{"formula": "silanol-terminated SiO2 (α-cristobalite, (101) face) with 4.9 single ≡Si–OH sites per nm²", "case": "surface O atom (bonded to H and Si, and to Hf of the adsorbate; level with the adsorbate-free surface's top heavy atom) beside the adsorbed product of the step O-HfCl3* + O → O-HfOCl2* + Cl (earlier: HfCl4 binds at O-H and loses Cl as HCl), surface concentration Γ = 0.61 nm⁻²", "xc": "HSE06 ΔSCF on r²SCAN+rVV10 geometries", "remark": "its lab check passed, but had no case like this; the product may have lower forms", "core-level O 1s binding energy (from the vacuum level of the adsorbate-free surface, calibrated to one measured line) [eV]": 539.98, "core-level O 1s binding-energy shift (relative to the substrate's own line) [eV]": 2.03}
{"formula": "HfCl4 adsorbed on chlorinated α-Al2O3(0001), with 5.1 terminal Cl and 5.1 bridging OH per nm²", "case": "adsorbed as the whole molecule, 0.73 per square nanometre", "xc": "r²SCAN+rVV10", "net Bader charge on the adsorbate [e]": -0.06, "vacuum level shift on adsorption [eV]": -0.18}
{"formula": "bare Mo(110)", "case": "reaction MoCp2H2 → MoH(C5H5)2* + H* (MoCp2H2 = bis(cyclopentadienyl)dihydridomolybdenum) at a full inhibitor layer of (dimethylamino)trimethylsilane (bound by SiMe3(NMe2) → SiC5H14N* + ½ H2; 2.0 per nm²), 1.54 nm² cell", "xc": "r²SCAN+rVV10", "remark": "not checked against measurements; the inhibitors move aside, over an unknown barrier", "reaction energy (from the separated reactants to the adsorbed products) [eV]": -1.81}
{"formula": "cubic Y2O3", "sg": "Ia-3", "case": "Zr on Y's site, charge +1, on the Y site with 6 O at 2.25 to 2.33 Å, atom: Y with 6 O at 2.25 to 2.37 Å, 3.5 Å from the defect", "xc": "HSE06 ΔSCF on r²SCAN geometries", "remark": "such values missed their lab check, which had only other elements", "core-level Y 3d binding-energy shift (relative to the same site in the perfect crystal) [eV]": 0.37, "core-level Y 3d binding-energy shift (relative to the mean over Y's sites in the perfect crystal) [eV]": 0.45}
{"formula": "the reaction Si2Cl6(g) → 1/2 Si(s) + 3/2 SiCl4(g)", "xc": "rev-vdW-DF2", "remark": "not checked against measurements", "electronic reaction energy [eV]": -0.11, "reaction free energy with each gas at 1 bar (200 °C) [eV]": -0.37, "reaction free energy with each gas at 1 bar (300 °C) [eV]": -0.41, "reaction free energy with each gas at 1 bar (400 °C) [eV]": -0.46}
{"formula": "amorphous Ga-Zn oxide (Ga:Zn = 1:1)", "case": "O atom (neighbours Zn at 1.88 Å (which has 4 O), Zn at 1.88 Å (3 O), Zn at 1.88 Å (4 O); 3.33 Å from the defect) at an O vacancy (charge +1; the missing O was bonded to 1 Ga and 3 Zn; nearest metals Zn at 1.6 Å, Zn at 1.7 Å, Zn at 2.4 Å, Ga at 3.1 Å and Ga at 3.3 Å)", "xc": "LAK on r²SCAN geometries", "remark": "a learned potential made the glass; this form is never the stable one in HSE06", "net s spin on the atom (in its PAW sphere) [electrons]": 0.005, "net p spin on the atom (in its PAW sphere) [electrons]": 0.050}
{"formula": "Al3Sc", "sg": "Pm-3m", "case": "He trapped at a vacancy of Al", "xc": "r²SCAN+rVV10 on rescaled r²SCAN geometries", "remark": "not checked against measurements", "log10 of the vacancies per host atom needed to trap half of the He (100 °C)": -24.4, "log10 of the vacancies per host atom needed to trap half of the He (400 °C)": -14.1, "log10 of the vacancies per host atom needed to trap half of the He (800 °C)": -9.3}
{"formula": "gaseous Ir(acac)2⁺", "case": "triplet, cation of: bis(acetylacetonato)iridium", "xc": "ωB97X-D3(BJ)", "Ir-O distance (center to ligand) [Å]": 1.951, "smallest O-Ir-O angle [degrees]": 87, "largest O-Ir-O angle [degrees]": 180}